Simulation summary

KCoO2 (P4/nmm) was studied in PBEsol+DMFT (remark: not the ground state), where its maximum PM-phase persistent d-shell moment equals 3.652 μ_B and its max. d-shell μ_inst equals 3.691 μ_B.